compound & symmetry & case & theory & result \\
\hline
GaPdZr$_2$ & P4/mmm & - & GGA-PBEsol & elastic constant C33 200.2 GPa; elastic constant C44 78.69 GPa; Drude plasma energy (mean over directions) 4.229 eV; Drude plasma energy (in the basal plane) 4.564 eV; Drude plasma energy (along c) 3.463 eV; resistivity times mean free path, ρλ (mean over directions) 13.02 10⁻¹⁶ Ω m² \\
RbCd2BO3Cl2 & R32 & - & GW (G0W0 from r2SCAN) & theoretical band gap 4.86 eV \\
ZnY$_3$ & P4/mmm & - & LDA & volume 25.3 Å³/atom \\
InPd$_2$Hf & Fm$\bar{3}$m & - & GGA-PBEsol & lowest optical phonon at the zone centre (negative if imaginary) 91.91 cm⁻¹ \\
AuSrAs & P$\bar{6}$m2 & - & HSE & formation energy -1.00 eV/atom \\
CuAl2Se3I & Cm & at 4 GPa & r2SCAN+D3(BJ) & mean electronic relative permittivity 6.037; long-wavelength refractive index (mean over directions) 2.457 \\
CaMn2P2 & P-3m1 & -1.5% uniaxial strain along [0001] & GGA-PBEsol & volume 15.9 Å³/atom \\
D022 Ni$_3$V & - & - & rev-vdW-DF2 & density of states within about 0.2 eV of the Fermi level 0.682 states/eV per atom; mean Fermi velocity 2.696 10⁵ m/s \\